Crystal	Space group	Method	ρ × λ (worst axis) [×10⁻¹⁶ Ω m²]
Mg6InGa	P4/mmm	r2SCAN	10.6
NiCu₂S₃	Cc	r2SCAN	23.8
AlB2-type NbB₂	-	r2SCAN	6.15
Ce3Y2ThS6	C2/m	r2SCAN	21.8